Simulation summary

PBEsol ΔSCF on r²SCAN+rVV10 geometries predicts that a surface Zn atom (bonded to O and 2 F, and to N of the adsorbate; 0.2 Å below the adsorbate-free surface's top heavy atom) beside intact adsorbed SiMe2(NMe2)2 on fluorinated wurtzite-phase ZnO(10-10) carrying 11.9 F/nm² (adsorbed at a surface density of 0.75 × 10¹⁴ per cm²) (remark: its lab check passed, but had no case like this; the surface is metastable, as it has a lower form; a bond of the surface opens) has a binding energy offset of the zinc 2p3/2 photoemission peak from the substrate's own peak of -0.08 eV.